BaCdBiH (barium cadmium bismuth hydride) (P4/nmm, No. 129) by SevenNet-l3i5 (machine-learned potential) → second-order elastic constant C$_{44}$ 3.25 GPa, isotropic Poisson ratio (VRH) 0.407, longitudinal sound velocity v$_l$ (polycrystalline) 2.396 km s⁻¹, transverse sound velocity v$_t$ of the polycrystalline aggregate 0.947 km s⁻¹, Debye temperature Θ$_D$ from the average sound velocity 107.0 K